compound & space group & case & functional & EA [eV] \\
\hline
In3GaSe3S & Pm & sheet, 1 layer & PBEsol+D3(BJ) & 4.45 \\